DFT results

Crystal  Space group  Theory  Largest local moment [μ_B]  J<sub>s</sub> [T]  Energy of the lowest non-ferromagnetic order relative to the ferromagnetic state [meV per magnetic atom]
Fe<sub>3</sub>BO<sub>6</sub>  Pnma, #62  r2SCAN  3.75  0.00  -299